Computed values

- ZrHfSiGeO<sub>8</sub> (I-4m2, no. 119): r2SCAN formation energy per atom -3.17 eV per atom